formula & case & theory & remark & result \\
\hline
amorphous SiO₂ with a surface F coverage of 4.1 nm⁻² & etch step (*O)SiF3 + HF(g) + NH3(g) → *OH + NH3(g) + SiF4(g) (HF breaking the last Si-O back bond, with NH3 as the proton's relay; once the site has reacted with 1 HF), reaction site: Si, initial bonds to F: 1.56, 1.57 and 1.57 Å, to O: 1.61 Å, bond broken: 1.61 Å, cell area: 1.45 nm² & HSE06-D3(BJ)//r²SCAN+rVV10 & one edge is a state of the slab's back; one patch of a glass that a learned potential made; one site of one small amorphous model; the saddle covers only a later part of the step; the surface is metastable, as it has a lower form & calculated thin-slab bandgap (transition state, surface states included) 7.34 eV \\
Si(111), with one H on each top Si atom & etch step (*Si)GeH2F → *SiF + GeH2(g) (GeH2 leaving), 1.15 nm² cell & HSE06-D3(BJ)//r²SCAN+rVV10 & its k-points omit Γ, so the gap may be too wide; the saddle covers only part of the step & calculated thin-slab bandgap (transition state, surface states included) 1.83 eV \\
amorphous Si₃N₄ with NH₂ and NH surface densities of 4.3 and 4.3 nm⁻² & etch step (*N)3Si(NH2) + H2O(g) → (*N)3Si(OH) + NH3(g) (H2O replacing NH2), at the Si atom initially coordinated to four N atoms at 1.73, 1.73, 1.79 and 1.79 Å, breaking the 1.73 Å bond, 1.16 nm² supercell & HSE06-D3(BJ)//r²SCAN+rVV10 & one patch of a glass that a learned potential made; one site of one small amorphous model; the surface is metastable, as it has a lower form & calculated band gap of the thin slab before the reaction step, including surface states 4.34 eV; slab HOMO energy vs. vacuum before the reaction step -5.17 eV; LUMO level of the slab before the etch step (E_vac = 0) -0.83 eV \\